Simulation summary

wurtzite AlN with 25% Nd on the cation sublattice, stress-free, Al$_{36}$Nd$_{12}$N$_{48}$ SQS supercell, one configuration by DFT-PBEsol (remark: the same calculation in r2SCAN+rVV10 missed its lab check) -> kt² 6.9 %
Cd-doped InAs (F-43m, 2.8×10²⁰ cm⁻³, 1.56% of In sites substituted), ordered doping with neutral centers, lattice parameters constrained to undoped r2SCAN+rVV10 values, excluding spin-orbit coupling by TASK on r2SCAN geometries (remark: not checked against measurements) -> energy shift of the top of the valence band on doping, with the cores of the host atoms lined up 0.048 eV, retained spectral weight at the valence band maximum (VBM) 96 %, cadmium character of the valence band edge 1.5 %, ΔE$_{C}$ on doping (host-core aligned) 0.037 eV, CBM spectral weight 99 %, Cd share of the CB edge 0.6 %
oxygen-deficient Al-doped rutile TiO$_{2}$ (2 Ti-site Al and 1 O vacancy in 16 f.u.), Cm (No. 8), one SQS, σ$_{ij}$ = 0, ideal rutile frame with a ≤ b by PBEsol on r2SCAN+rVV10 geometries (remark: not checked against measurements) -> a-axis Born effective charge averaged over the O atoms -2.79 e, mean Born effective charge Z*$_{bb}$ of O -2.79 e, mean cc component of the Born effective charge tensor of O -3.36 e
gas-phase dissociative electron attachment e⁻ + Mg(OH)(OEt) → Mg(OEt) + OH⁻ by PBE0-D3(BJ)//ωB97X-D3(BJ) (remark: not checked against measurements) -> E$_{th}$ (thermochemical, 0 K) 2.80 eV